First-principles data

Crystal; Space group; Theory; Bulk modulus [GPa]
MgCd2ZnS4; R3m; HSE03; 61